With rev-vdW-DF2, we obtain for an ordered monolayer of the carboxylic acid C12H24O3 (R-COOH → RCOO* + ½ H2, R = 11-hydroxyundecyl) on (111) face of bare platinum (4.28 molecules per square nanometre, with 2 in the computational cell) (remark: not checked against measurements) a reaction energy per molecule (from the uncoated surface and the gas, negative if favourable) of -1.19 eV, a reaction energy per area (from the uncoated surface and the gas, negative if favourable) of -5.1 eV/nm² and a work function of the uncoated surface of 5.98 eV.
With rev-vdW-DF2, we obtain for an ordered monolayer of C6H6O (R-OH → RO* + ½ H2, R = phenyl) on (111) face of bare silver (3.47 molecules per square nanometre, with 1 in the computational cell) (remark: not checked against measurements) a reaction energy per molecule (from the uncoated surface and the gas, negative if favourable) of -0.12 eV, a reaction energy per area (from the uncoated surface and the gas, negative if favourable) of -0.4 eV/nm² and a work function of the uncoated surface of 4.80 eV.